First-principles data

compound & symmetry & case & method & result \\
\hline
MoReS$_{2}$Te$_{2}$ & Imm2 & (110) face, d$_{slab}$ = 10.2 Å & DFT (r2SCAN) & CBM depth below vacuum 4.5 eV \\
Ti$_{2}$SiGe & C2/m & As at the Si position, As doping level: 14.3% & DFT (r2SCAN) & average DOS within approximately ±0.4 eV of the Fermi level 0.555 states/eV per atom \\